Computed values

* Y2ThRu3 (space group P-3m1): DFT (r2SCAN) ħω_p (intraband, unscreened) 4.98 eV, minimum principal-axis bare plasma energy ħω_p,min 4.65 eV, lowest plasmon energy 11.74 eV, opaque-surface solar absorptance α_sol 44 %, luminous transmittance T_lum for a 10 nm thin film 30 %, bandwidth of hyperbolic dispersion 0.00 eV
* CuInBi (space group F-43m): DFT (r2SCAN) ħω_p (intraband, unscreened) 7.76 eV, lowest plasmon energy 12.48 eV, plasmonic quality factor −ε1/ε2 at 633 nm 0.93, opaque-surface solar absorptance α_sol 24 %, luminous transmittance T_lum for a 10 nm thin film 22 %, average interband ε₂ between 800 and 2500 nm 32